Within MACE-MPA-0 (machine-learned potential), spinel CdIn₂O₄ (-1.2% biaxial strain in the (111) plane) is found to have a lowest optical phonon at the zone centre (negative if imaginary) of 76.45 cm⁻¹.
Li₃Tl (space group Fm3̄m) (at 3 GPa) was studied in HSEsol, where its lowest optical phonon at the zone centre (negative if imaginary) equals 219.2 cm⁻¹.
L21 TaCo₂Al (-2.25% biaxial strain in the (001) plane) was studied in DFT-LDA (remark: doubtful), where its lowest optical phonon at the zone centre (negative if imaginary) equals 149.6 cm⁻¹.
Within HSEsol, Ti₂ZrVGe₂ (space group P4̄m2) (-0.5% biaxial strain in the (001) plane) is found to have a lowest optical phonon at the zone centre (negative if imaginary) of 118.5 cm⁻¹.